First-principles data

Formula & Space group & Case & Functional & E$_{form}$ [eV] \\
\hline
CuAu$_3$La$_2$ & Pmm2 & neutral copper-on-gold antisite (CuAu) (next to 3 Au), 24-atom supercell, referenced to the pure elements & r2SCAN & 0.96 \\